Formula, Case, Functional, Remark, Result
the reaction SiCl3N(CH3)2* → N(CH3)2* + SiCl3* on Si-terminated HfSi(210) (axes b < c < a), -, optB88-vdW//rev-vdW-DF2, "the same calculation in rev-vdW-DF2 missed its lab check; only an estimate, as no saddle converged; further bonds break past the saddle", activation barrier relative to the adsorbed reactant 0.03 eV; saddle-point energy with respect to the gaseous reactant -1.00 eV
bare GaN(10-10) surface, "ordered monolayer of the carboxylic acid C12H24O3 (R-COOH → RCOO* + H*, R = 11-hydroxyundecyl, H* on a surface anion), packing density 2.43 molecules/nm², 2 per supercell", optB88-vdW on rev-vdW-DF2 geometries, this kind of calculation missed its lab check; such changes were mostly too negative, "work function change upon coating (vacuum level shift, no band bending) -1.39 eV"